DFT results

Calculations on PbSiS4 (I-4) with DFT (r2SCAN) (remark: without LO-TO splitting) yield an ω_max(Γ) of 531 1/cm.

With DFT (PBEsol), we obtain for InGaPBi (Cc) (remark: without LO-TO splitting) an ω_max(Γ) of 339 1/cm.

With HISS, we obtain for CsRbH2S2 (Pm) (+1.5% equibiaxial strain in (100)) (remark: without LO-TO splitting) an ω_max(Γ) of 2755 1/cm.

With DFT (PBEsol), we obtain for Sc2MnOs2Sn (P-3m1) (remark: without LO-TO splitting) an ω_max(Γ) of 269 1/cm.

Calculations on CsRbCaCl4 (I4mm) ((001)-plane biaxial strain: +2.4%, cell clamped out of plane) with DFT (r2SCAN) (remark: without LO-TO splitting) yield an ω_max(Γ) of 247 1/cm.

With PET-OMat-S (machine-learned potential), we obtain for CrBiO4 (C2/c) (remark: without LO-TO splitting) an ω_max(Γ) of 713 1/cm.

With DFT (r2SCAN), we obtain for Cd3ZnTe4 (I-42m) (remark: without LO-TO splitting) an ω_max(Γ) of 168 1/cm.

Calculations on Mg2Hg2S3Se (R3m) (-2% equibiaxial strain in (11-20)) with hybrid DFT (HSE06) (remark: without LO-TO splitting) yield an ω_max(Γ) of 373 1/cm.